Calculated properties

Crystal & Symmetry & Case & Functional & Remark & Isotropic hyperfine coupling constant a$_{iso}$ for ¹¹⁵In [MHz] & ¹¹⁵In dipolar hyperfine coupling T (A∥ = A$_{iso}$ + 2T) [MHz] \\
\hline
GaInO$_4$Zn & P2/m & nearest-neighbor N$_{\mathrm{O}}$–v$_{\mathrm{Zn}}$ pair, Ga and Zn ordered in rows, charge -2, spin 1/2, on the O site with 2 Ga and 2 Zn at a mean 2.03 Å, about Cs symmetry, nucleus: In with 6 O at 2.14 to 2.23 Å, 3.1 Å from the atom with the most spin & r2SCAN on HSE06 geometries & the isotropic part lacks core polarization & -42.4 & 0.29 \\
cubic In$_2$O$_3$ & - & Y$_{\mathrm{In}}$ center, charge +1, spin 1/2, on the In site with 6 O at a mean 2.19 Å, about C2 symmetry, nucleus: In with 6 O at 2.12 to 2.26 Å, 2.26 Å from the atom with the most spin, mean of 2 alike & HSE06 & the isotropic part lacks core polarization & -51.5 & -1.24 \\